First-principles data

Formula; Symmetry; Case; Functional; Remark; Result
rock-salt MgO (100) deposited on hexagonal WSe2 (0001); -; -; r2SCAN+rVV10; -; "work of separation (WoS) 0.425 J/m²; minimum distance across the interface d_min 3.11 angstrom; interfacial dipole -0.153 eV"
orthorhombic BaNb2O6 (001) deposited on monoclinic ScNbO4 (11-1); -; -; r2SCAN+rVV10; -; "work of separation (WoS) 1.53 J/m²; minimum distance across the interface d_min 1.95 angstrom"
AgTaO3/NaTaO3 on SrTiO3(001); -; -; a dielectric-dependent hybrid+SOC; -; "VBO (AgTaO3 − NaTaO3) 0.914 eV; computed band gap Eg of AgTaO3 3.28 eV; computed band gap Eg of NaTaO3 4.45 eV"
Mg3PN; Pm-3m; -; r²SCAN; -; "modulus of rigidity (G) 86 GPa; modulus of elasticity in tension 200 GPa"
Pm-3m RuAl(100) on Pnma SrHfO3(010); -; -; r2SCAN+rVV10; this method failed a lab check: work of separation; work of separation (WoS) 2.97 J/m²
tetragonal La2 Na2 O11 Sr1 Ti2 Zr1; #100; -; r²SCAN; -; magnetization M 0.00 μB per atom
cubic CoSi2 (111) deposited on c-BN (110); -; -; r2SCAN+rVV10; this method failed a lab check: work of separation; work of separation (WoS) 1.14 J/m²
film of marcasite-type CuSe2 (101) on cubic NaCl (100); -; -; r2SCAN+rVV10 with HSE06 band edges; this method failed a lab check: a barrier's change between two metals on one substrate; "n-SBH 4.26 eV; p-SBH 2.43 eV"
(1 0 3) T2-Ta5SiB2 surface; -; -; r²SCAN; -; surface energy 3.28 J/m²
P-1 HfZrO4(101) [baddeleyite (-101)] on R-3c AlF3(11-20); -; -; r2SCAN+rVV10 with HSE06 band edges; -; "VBO (HfZrO4 − AlF3) 4.38 eV; CBO (HfZrO4 − AlF3) -0.996 eV"
rhombohedral Re1 W9; #166; -; r²SCAN; -; ΔHf 0.01 eV/atom
rock-salt NaI (100) deposited on hexagonal MgTe (10-10); -; -; r2SCAN+rVV10; -; "work of separation (WoS) 0.235 J/m²; minimum distance across the interface d_min 2.96 angstrom; interfacial dipole -1.13 eV"
(1 0 1) tetragonal Be1 O7 Si2 Sr2 surface; #136; -; r²SCAN; -; surface energy 0.74 J/m²
hexagonal HfB2 (11-20) deposited on orthorhombic Ba2ZnBi2 (110); -; -; r2SCAN+rVV10; this method failed a lab check: work of separation; work of separation (WoS) 1.42 J/m²
P42/mnm MgF2(100) on C2/c Y2SiO5(20-1), fit 2; -; -; r2SCAN+rVV10; -; "work of separation (WoS) 1.04 J/m²; minimum distance across the interface d_min 1.85 angstrom; interfacial dipole 0.907 eV"
Fm-3m CdO(100) on Pbam Ca2SnO4(101); -; -; r2SCAN+rVV10 with HSE06 band edges; -; "VBO (CdO − Ca2SnO4) 0.759 eV; CBO (CdO − Ca2SnO4) -2.84 eV"
hexagonal N1 Nb1; #187; partner: Zn(0001); r2SCAN+rVV10; -; "interfacial adhesion work W_adh with Zn(0001) at the r²SCAN+rVV10 level 2.57 J/m²; r2SCAN+rVV10 wetting ratio with Zn(0001) 2.16; r2SCAN+rVV10 interfacial energy with Zn(0001) 1.71 J/m²"
hexagonal GaN (11-20) deposited on orthorhombic Ge2ON2 (110); -; -; r2SCAN+rVV10; -; "work of separation (WoS) 2.89 J/m²; minimum distance across the interface d_min 1.85 angstrom; interfacial dipole -0.239 eV"
fluorite CaF2 (110) deposited on mullite-type Bi2Al4O9 (010); -; -; r2SCAN+rVV10; -; "work of separation (WoS) 0.489 J/m²; minimum distance across the interface d_min 2.49 angstrom; interfacial dipole 0.351 eV"
cubic N1 Sn2 Ti6; #225; -; r²SCAN; -; "maximum local magnetic moment 0.41 μB; net magnetization 0.00 T; magnitude of the spin polarization at the Fermi level 0.00 %; FM stabilisation energy against the most favourable competing order -11 meV per magnetic atom"
V3Cr; Fm-3m; no spin; r²SCAN; -; average volume per atom 12.7 Å³ per atom
Pnma SrZrO3(010) on I4mm BaSrTi2O6(110) [perovskite (100)]; -; -; r2SCAN+rVV10; -; "work of separation (WoS) 3.08 J/m²; minimum distance across the interface d_min 1.94 angstrom; interfacial dipole -2.82 eV"
cubic NaF (100) on a ferroelectric orthorhombic ZrO2 (100) substrate; -; -; r2SCAN+rVV10 with HSE06 band edges; -; "VBO (NaF − ZrO2) -2.51 eV; CBO (NaF − ZrO2) 0.822 eV"
orthorhombic AlGaN2 (100) [wurtzite (11-20)] deposited on tetragonal ZrO2 (100); -; -; r2SCAN+rVV10; -; "work of separation (WoS) 1.86 J/m²; minimum distance across the interface d_min 1.78 angstrom; interfacial dipole 1.52 eV"
CaSnO3/PbTiO3 on Sr0.5Pb0.5Sn0.5Ti0.5O3(001); -; -; a dielectric-dependent hybrid+SOC; this method failed a lab check: barrier for electrons; CBO (PbTiO3 − CaSnO3) -0.588 eV
fcc Pt (111) deposited on bcc Nb (100), lattice match 2; -; -; r2SCAN+rVV10; -; "work of separation (WoS) 5.39 J/m²; minimum distance across the interface d_min 2.54 angstrom; work function of Pt minus that of Nb 2.24 eV"
cubic NaF (100) deposited on cubic GaP (110); -; -; r2SCAN+rVV10; -; "work of separation (WoS) 0.248 J/m²; minimum distance across the interface d_min 2.03 angstrom; interfacial dipole -2.26 eV"
cubic SrTe (100) deposited on cubic BaSe (100), lattice match 2; -; -; r2SCAN+rVV10; -; "work of separation (WoS) 0.320 J/m²; minimum distance across the interface d_min 3.37 angstrom; interfacial dipole 0.296 eV"
W on an a-SiO2 substrate; -; -; r2SCAN with HSE06 band edges; "a learned potential made the glass; doubtful"; p-SBH 5.00 eV
hexagonal Ga1 Pr1 Pt4; #187; -; r²SCAN; 4f moments left out; magnetization M 0.00 μB per atom
cubic InP (110) on a SiC (110) [F-43m] substrate; -; -; r2SCAN+rVV10 with HSE06 band edges; -; "VBO (InP − SiC) 0.614 eV; CBO (InP − SiC) -0.227 eV"
Os (0001) on top of Ta2C (01−12); -; -; r2SCAN+rVV10; -; "interfacial cleavage energy 4.33 J/m²; work of adhesion (capped at twice the metal surface energy) 4.33 J/m²; equilibrium wetting angle θeq 79.1 degrees; equilibrium interfacial distance d0 2.02 angstrom"